Computed values

[r²SCAN] SrHg in Pm-3m: spectral reflectance at 555 nm = 67 %, visible light transmission (VLT) at 10 nm film thickness = 48 %, reflectance difference between polarizations at 555 nm = 0 points, median-to-maximum ratio of the plasma frequencies along the three principal axes = 1